DFT results

nickel tin telluride Ni2SnTe2, ultrathin sheet, bilayer, one layer rotated by 180°, Te directly above Sn by r²SCAN+D3(BJ) → vacuum work function 5.01 eV
FeNiZn4Cd2 (P4/mmm) by PET-OMat-S (machine-learned potential) → formation energy per atom 0.07 eV atom⁻¹
CrFeNi8 (P4/m), 1 + 1 superlattice by SCAN → magnetic moment 1.09 μB per atom
strontium calcium iridium oxide SrCaIr2O6 (Amm2, orthorhombic), 1:1 superlattice by HSEsol → near-Fermi-level density of states (DOS, window half-width ≈ 0.4 eV) 0.245 states/eV per atom
CaPd2SiP (I4mm) by MN15-L → theoretical electronic band gap 0.00 eV
Hg2ZnCdS4 (Cm), 1 + 1 superlattice by AM05 (remark: doubtful: it includes the strain energy of another functional's geometry) → formation energy per atom -0.42 eV atom⁻¹
Rb2InGaAs2H2 (P3m1, trigonal), 2:2 superlattice by optB88-vdW (remark: doubtful: it includes the strain energy of another functional's geometry) → formation energy per atom -0.46 eV atom⁻¹
Sb2S2Te, ultrathin sheet, bilayer, parallel stacking, S over S by HSE06+D3 → electron affinity 4.71 eV
Hf-Cu compound HfCu (P4/nmm, tetragonal) by PBEsol+SOC → near-Fermi-level density of states (DOS, window half-width ≈ 0.4 eV) 0.533 states/eV per atom
ZrTiMo2Mg2C2 (P3m1, trigonal), 1:1 superlattice by OFR2 → near-Fermi-level density of states (DOS, window half-width ≈ 0.4 eV) 0.696 states/eV per atom
Ge2InGaBi2Se2 (P3m1), 2 + 2 superlattice by PBEsol+D3 (remark: doubtful: it includes the strain energy of another functional's geometry) → formation energy per atom -0.15 eV atom⁻¹
L21 Co2MnSi by PBEsol → theoretical electronic band gap 0.00 eV [observed: band gap 0 eV (full-Heusler, metallic, no gap)]
Ca6Mg2CN (P4/mmm, tetragonal), 2:2 superlattice by HSE06 → mean atomic volume 26.4 Å³ per atom
HfTiInAl (P4mm) by r²SCAN → mean atomic volume 18.7 Å³ per atom
Hf-Pt-Co-Ni compound HfPtCo2Ni2 (Imm2, orthorhombic), 1:1 superlattice by SevenNet-0 (machine-learned potential) → Debye temperature from elastic wave velocities 305.9 K
MoWBC2 (Imm2, orthorhombic), 3:3 superlattice by PET-MAD-S 1.6 (machine-learned potential) → mean atomic volume 9.2 Å³ per atom